With PBEsol+DMFT at 600 K with a fixed double counting, paramagnetic, we obtain for Ca2Mn2NiAs3 [P63/mmc, no. 194] (double counting: fixed, kelvin: 600) a paramagnetic DMFT band gap of 0.0 eV, a maximum single-axis long-lived local moment of the paramagnetic phase from DMFT of 3.8 μB and a largest DMFT instantaneous local moment m_inst along the spin quantisation axis of 3.88 μB. Calculations on Hf3Re3B2As [P-6, no. 174] with r²SCAN yield a calculated VBM–CBM gap of 0.0 eV. Calculations on LaMgPd [P-62m, no. 189] with r²SCAN+rVV10 yield an average volume per atom of 24 Å³/atom. Calculations on Ge2O3Cl2 [R-3, no. 148] with r²SCAN+rVV10 yield an average volume per atom of 20 Å³/atom. Calculations on Mn3In [P63/mmc, no. 194] with r²SCAN yield a ΔHf of 0.0 eV atom⁻¹. With r²SCAN, we obtain for Ho2Ni3Ge [R-3m, no. 166] an average volume per atom of 16 Å³/atom. Calculations on Mg3MoRhH15 [R3] (no spin) with r²SCAN yield a ΔHf of -0.2 eV atom⁻¹. With r²SCAN, we obtain for Cs2CaBr4 [I4/mmm] a r2SCAN electronic dielectric constant of 2.70. With r²SCAN+rVV10, we obtain for rock-salt MnO [Fm-3m] a ρ of 5.53 g/cm3, a decomposition energy ΔEd (compound minus competing phases) of 16 meV/atom and a cohesive energy per atom of 5.07 eV atom⁻¹. Measurements on it find a density of 5.4 g/cm³ (manganosite) and a cohesive energy of 4.75 eV per atom (rock-salt). Calculations on LaBeO [Cmcm, no. 63] with vdW-DF3-opt2 yield a ρ of 6.01 g/cm3 and a N(EF) of 0.363 per eV per atom. Calculations on aluminium oxybromide [Pmmn, no. 59] with r²SCAN+rVV10 yield a ρ of 4.15 g/cm3, a decomposition energy ΔEd (compound minus competing phases) of 50 meV/atom and a cohesive energy per atom of 5.07 eV atom⁻¹. Calculations on C54 TiSi2 [Fddd] with r²SCAN yield a calculated VBM–CBM gap of 0.0 eV. As measured, it has a band gap of 0 eV (face-centred orthorhombic, a metal, no gap). With r²SCAN, we obtain for Cs2CoF5 [Fmm2, no. 42] a magnetic moment of 0.5 μ_B/atom. With r²SCAN, we obtain for Ti2Cd7B2 [P-6m2, no. 187] a ΔHf of -0.3 eV atom⁻¹. With r²SCAN, we obtain for Cs2MnCrS4 [C2, no. 5] a magnetic moment of 0.9 μ_B/atom. Calculations on CsRh3SnS2 [R-3m] with r²SCAN yield a calculated VBM–CBM gap of 0.0 eV.